DFT results

We ran r2SCAN meta-GGA on La2ZnO4 (I4/mmm, No. 139) and found that its conduction-band effective mass is 0.35 m_0. When Rb3WO3F3 (R3, No. 146) is calculated with MGGAC, the computed electronic band gap is 5.20 eV. When SbSCl (P3m1) is calculated with HSEsol, the computed electronic band gap is 1.69 eV. When TlCu3O2 (P2, No. 3) (pressure: 20 GPa) is calculated with PET-MAD-S 1.6 (machine-learned potential), the minimum optical phonon frequency ω_min at the Γ point (imaginary modes negative) is 11.43 cm^-1.